DFT results

With r2SCAN meta-GGA, we obtain for BaVN3 (Cmcm, no. 63) a reflectance (450 nm) of 35 %, a reflectance (550 nm) of 42 %, a reflectance (633 nm) of 43 % and a reflectance (650 nm) of 42 %.

With r2SCAN+rVV10, we obtain for Ba2SnTe4 (P21/c) a mean Bader basin volume (Ba) of 29.9 Å³, a mean Bader basin volume (Sn) of 25.1 Å³ and a mean Bader basin volume (Te) of 47.2 Å³.